{"formula": "amorphous In-Zn oxide (In:Zn = 1:2)", "case": "Zn atom (bonded to 4 O; 3.28 Å from the defect) at interstitial H (charge +1; as a hydroxyl; nearest metals Zn at 2.3 Å, Zn at 2.5 Å, In at 2.7 Å, In at 2.7 Å and In at 2.7 Å)", "xc": "r²SCAN", "remark": "such values missed their lab check; a learned potential made the glass", "quadrupole coupling C_Q of ⁶⁷Zn [MHz]": 17.8, "field-gradient asymmetry η": 0.86}
{"formula": "amorphous oxide of Ga and Zn in the atomic ratio 1:5", "case": "Zn atom (bonded to 4 O at 1.94 to 2.13 Å) (the lower in coupling of 2 such), pristine structure from quench run 3", "xc": "HSE06 on r2SCAN geometries", "remark": "such values missed their lab check; a learned potential made the glass", "quadrupole coupling C_Q of ⁶⁷Zn [MHz]": 28.7}
{"formula": "amorphous In-Zn oxide (In:Zn = 1:3)", "case": "Zn atom (bonded to 4 O; 2.67 Å from the defect) at an O vacancy (charge +2; the missing O was bonded to 1 In and 3 Zn; nearest metals Zn at 2.4 Å, In at 2.4 Å, Zn at 2.5 Å, Zn at 2.7 Å and Zn at 2.9 Å)", "xc": "r²SCAN", "remark": "such values missed their lab check; a learned potential made the glass", "quadrupole coupling C_Q of ⁶⁷Zn [MHz]": 24.4, "field-gradient asymmetry η": 0.32}
{"formula": "amorphous Ga-Zn oxide (Ga:Zn = 1:2)", "case": "Zn atom (bonded to 3 O at 1.87 to 1.95 Å), defect-free, quenched sample 4", "xc": "HSE06 on r2SCAN geometries", "remark": "such values missed their lab check; a learned potential made the glass", "quadrupole coupling C_Q of ⁶⁷Zn [MHz]": 49.4}
{"formula": "amorphous In-Ga-Zn oxide (In:Ga:Zn = 2:1:2)", "case": "Zn atom (bonded to 4 O; 3.85 Å from the defect) at an O vacancy with one H 3.5 Å away (charge -1; as H on metal; the missing O was bonded to 1 In, 1 Ga and 1 Zn; the metals nearest to the vacant site are Zn at 1.7 Å, In at 1.9 Å, In at 2.4 Å, Zn at 3.3 Å and In at 3.4 Å)", "xc": "HSE06 on r2SCAN geometries", "remark": "such values missed their lab check; a learned potential made the glass; it may ionize in a larger cell; metals trap two of the electrons, and in HSE06 such forms are almost never as stable as charge +1", "quadrupole coupling C_Q of ⁶⁷Zn [MHz]": -17.9}
{"formula": "amorphous Ga-Zn oxide (Ga:Zn = 2:1)", "case": "Zn atom (bonded to 4 O; to 5 O without the defect; 2.33 Å from the defect) at an O vacancy (charge 0; the missing O was bonded to 2 Ga and 2 Zn; nearest metals Zn at 2.1 Å, Ga at 2.2 Å, Ga at 2.2 Å, Zn at 2.3 Å and Ga at 3.5 Å)", "xc": "LAK on r2SCAN geometries", "remark": "such values missed their lab check; a learned potential made the glass", "quadrupole coupling C_Q of ⁶⁷Zn [MHz]": -24.3}
{"formula": "amorphous oxide of Ga and Zn in the atomic ratio 1:1", "case": "Zn atom (bonded to 5 O; 2.49 Å from the defect) at interstitial H (charge -1; as a hydroxyl; nearest metals Ga at 2.4 Å, Zn at 2.5 Å, Zn at 2.5 Å, Ga at 2.8 Å and Ga at 3.0 Å)", "xc": "HSE06 on r2SCAN geometries", "remark": "such values missed their lab check; a learned potential made the glass; metals trap two of the electrons; the sign means little, as η is near 1", "quadrupole coupling C_Q of ⁶⁷Zn [MHz]": 13.9}
{"formula": "amorphous InGaZnO_x (In/Ga/Zn molar ratio 1/1/4)", "case": "Zn atom (bonded to 4 O; 3.97 Å from the defect) at an O vacancy (charge +2; the missing O was bonded to 4 Zn; nearest metals Zn at 1.9 Å, Zn at 2.0 Å, Zn at 2.2 Å, Zn at 2.5 Å and Zn at 3.4 Å)", "xc": "r²SCAN", "remark": "such values missed their lab check; a learned potential made the glass; includes a lasting rearrangement of the glass", "quadrupole coupling C_Q of ⁶⁷Zn [MHz]": 29.1, "field-gradient asymmetry η": 0.68}
{"formula": "amorphous In-Zn oxide (In:Zn = 1:5)", "case": "Zn atom (bonded to 4 O; to 5 O without the defect; 3.57 Å from the defect) at interstitial H (charge -1; as H on metal; nearest metals Zn at 1.7 Å, Zn at 1.8 Å, Zn at 2.2 Å, Zn at 2.7 Å and Zn at 2.7 Å)", "xc": "HSE06 on r2SCAN geometries", "remark": "such values missed their lab check; a learned potential made the glass; usually not the lowest form at this charge", "quadrupole coupling C_Q of ⁶⁷Zn [MHz]": -15.6}
{"formula": "amorphous InGaZnO_x (In/Ga/Zn molar ratio 5/1/6)", "case": "Zn atom (bonded to 4 O; 3.98 Å from the defect) at an O vacancy holding one H (charge +1; as H on metal; the missing O was bonded to 3 In and 1 Zn; nearest metals Zn at 2.0 Å, In at 2.3 Å, In at 2.4 Å, In at 2.8 Å and In at 2.8 Å)", "xc": "LAK on r2SCAN geometries", "remark": "such values missed their lab check; a learned potential made the glass", "quadrupole coupling C_Q of ⁶⁷Zn [MHz]": -13.0}
{"formula": "amorphous In-Ga-Zn oxide (In:Ga:Zn = 1:3:6)", "case": "Zn atom (bonded to 4 O; 3.79 Å from the defect) at an O vacancy holding two H (charge 0; as two H on metals; the missing O was bonded to 4 Zn; nearest metals Zn at 1.8 Å, Zn at 2.1 Å, Zn at 2.4 Å, Zn at 2.8 Å and Ga at 3.4 Å)", "xc": "HSE06 on r2SCAN geometries", "remark": "such values missed their lab check; a learned potential made the glass", "quadrupole coupling C_Q of ⁶⁷Zn [MHz]": 17.7}
{"formula": "amorphous InGaZnO_x (In/Ga/Zn molar ratio 1/2/1)", "case": "Zn atom (bonded to 5 O at 1.94 to 2.35 Å), pristine structure from quench run 8", "xc": "r²SCAN", "remark": "such values missed their lab check; a learned potential made the glass", "quadrupole coupling C_Q of ⁶⁷Zn [MHz]": 23.9, "field-gradient asymmetry η": 0.86}
{"formula": "amorphous oxide of In and Zn in the atomic ratio 1:1", "case": "Zn atom (bonded to 4 O; 2.25 Å from the defect) at an O vacancy holding two H (charge +2; as one H on metal and a hydroxyl; the missing O was bonded to 2 In and 2 Zn; nearest metals Zn at 1.9 Å, In at 2.1 Å, Zn at 2.6 Å, In at 3.0 Å and In at 3.6 Å)", "xc": "LAK on r2SCAN geometries", "remark": "such values missed their lab check; a learned potential made the glass", "quadrupole coupling C_Q of ⁶⁷Zn [MHz]": 15.6}
{"formula": "amorphous oxide of In and Zn in the atomic ratio 5:1", "case": "Zn atom (bonded to 5 O; 2.66 Å from the defect) at interstitial H (charge +1; as a hydroxyl; nearest metals Zn at 2.4 Å, In at 2.6 Å, Zn at 2.7 Å, In at 2.7 Å and In at 2.8 Å)", "xc": "LAK on r2SCAN geometries", "remark": "such values missed their lab check; a learned potential made the glass", "quadrupole coupling C_Q of ⁶⁷Zn [MHz]": -13.4}
{"formula": "amorphous InGaZnO_x (In/Ga/Zn molar ratio 2/1/3)", "case": "Zn atom (bonded to 4 O; 3.34 Å from the defect) at an O vacancy with one H 3.6 Å away (charge -1; as H on metal; the missing O was bonded to 1 In, 2 Ga and 1 Zn; the metals nearest to the vacant site are Ga at 1.3 Å, In at 1.7 Å, Zn at 2.7 Å, Ga at 3.1 Å and Zn at 3.3 Å)", "xc": "HSE06 on r2SCAN geometries", "remark": "such values missed their lab check; a learned potential made the glass; metals trap two of the electrons, and in HSE06 such forms are almost never as stable as charge +1", "quadrupole coupling C_Q of ⁶⁷Zn [MHz]": 16.7}
{"formula": "amorphous In-Ga-Zn oxide (In:Ga:Zn = 3:1:1)", "case": "Zn atom (bonded to 4 O; 2.28 Å from the defect) at interstitial H (charge -1; as a hydroxyl; nearest metals Zn at 2.3 Å, In at 2.5 Å, Zn at 2.5 Å, In at 2.7 Å and In at 3.0 Å)", "xc": "LAK on r2SCAN geometries", "remark": "such values missed their lab check; a learned potential made the glass; metals trap two of the electrons, and in HSE06 such forms are almost never as stable as charge +1; the sign means little, as η is near 1", "quadrupole coupling C_Q of ⁶⁷Zn [MHz]": 12.1}